DFT results

bare rutile TiO₂(110), ordered monolayer of the carboxylic acid C7H6O2 (R-COOH → RCOO* + H*, R = phenyl, H* on a surface anion), Γ = 2.61 molecules nm⁻², 1/cell | r2SCAN+rVV10 on rev-vdW-DF2 geometries (remark: not checked against measurements; sensitive to the slab's thickness) | reaction energy per molecule (from the uncoated surface and the gas, negative if favourable) -2.20 eV